DFT results

La₂OSTe in Ima2, No. 46 / r2SCAN+D3(BJ) / mean electronic relative permittivity: 6.787 / long-wavelength refractive index (mean over directions): 2.605
Li₂SScSe₃Y in Pm, No. 6 / EV93 / mean electronic relative permittivity: 6.630 / long-wavelength refractive index (mean over directions): 2.575
BeGe₂MgP₄ in I4̄, No. 82, ε_biax = -2.4% in the (001) plane / DFT (PBEsol) (remark: doubtful) / mean electronic relative permittivity: 10.78 / long-wavelength refractive index (mean over directions): 3.284
Ag₃Cs₂F₆Li in C2, No. 5, cell parameters taken from Cs₂Na₃LiF₆ / DFT (PBEsol) (remark: doubtful) / mean electronic relative permittivity: 3.231 / long-wavelength refractive index (mean over directions): 1.798
ordered Zn₀.₄Cd₀.₆Se₀.₄Te₀.₆ in Imm2, No. 44, P = 2 GPa / DFT (PBEsol) (remark: doubtful) / mean electronic relative permittivity: 8.678 / long-wavelength refractive index (mean over directions): 2.946
ordered Ba₀.₅Sr₀.₂₅Ca₀.₂₅Te in I4/mmm, No. 139 / r2SCAN+D3(BJ) / mean electronic relative permittivity: 5.532 / long-wavelength refractive index (mean over directions): 2.352 / birefringence (extraordinary less ordinary index): 0.000
FrAgS in Cmcm / DFT (PBEsol) / mean electronic relative permittivity: 4.481 / long-wavelength refractive index (mean over directions): 2.117
CaO₃Zn₂ in P6₃mc, No. 186 / DFT (PBEsol) (remark: doubtful) / mean electronic relative permittivity: 4.431 / mean lattice thermal conductivity at 300 K: 11.22 W/(m K) / lattice thermal conductivity across the c axis at 300 K: 13.12 W/(m K) / lattice thermal conductivity along the c axis at 300 K: 7.439 W/(m K) / mean lattice thermal conductivity at 300 K with a single isotope of each element: 11.63 W/(m K) / long-wavelength refractive index (mean over directions): 2.105
Cu₃InO₆Rh₂ in C2/m, No. 12 / DFT (PBEsol) (remark: doubtful) / mean electronic relative permittivity: 9.415 / long-wavelength refractive index (mean over directions): 3.068
Cd2HgZnS4 in R3m / DFT (PBEsol) (remark: doubtful) / mean electronic relative permittivity: 7.547 / mean lattice thermal conductivity at 300 K: 2.526 W/(m K) / lattice thermal conductivity across the c axis at 300 K: 3.102 W/(m K) / lattice thermal conductivity along the c axis at 300 K: 1.376 W/(m K) / mean lattice thermal conductivity at 300 K with a single isotope of each element: 2.579 W/(m K) / long-wavelength refractive index (mean over directions): 2.747
GaN, biaxially strained by +3% in the (101̄0) plane, cell otherwise fixed / GAM (remark: doubtful) / mean electronic relative permittivity: 6.507 / long-wavelength refractive index (mean over directions): 2.551; vs experimental value: unstrained GaN (P63mc): electronic permittivity 5.5; unstrained GaN (wurtzite, P63mc): refractive index 2.29 (at 1240 nm)
AuBr₂K in P6₃/mmc, No. 194 / DFT (PBEsol) / mean electronic relative permittivity: 2.571 / long-wavelength refractive index (mean over directions): 1.603 / birefringence (extraordinary less ordinary index): 0.314